Within r²SCAN, Hg substituting for Ag in Cs4AgI3 (space group Cmmm) (1 in 4) is found to have a net spin moment of the cell of 1 μB and a largest spin moment on one atom of 0.305 μB.

Neutral H in an interstitial position (Hᵢ) in WMnO₄ (space group Cmcm) (36 atoms/cell) was studied in PBEsol+DMFT (remark: not the ground state), where its largest lasting moment of a d shell in the paramagnet equals 4.839 μB and its largest instantaneous moment of a d shell equals 4.856 μB.

S replacing O (SO) (site 3 of 3) in Ir₃Sr₂O₈ (space group C2/m) (1/16 substitution) was studied in GGA-PBEsol (remark: doubtful), where its substitution energy equals 2.01 eV.

Zn substituting for Al in La5Pd2Al (space group Fmmm) (1 in 4) was studied in HSE, where its substitution energy equals 0.43 eV.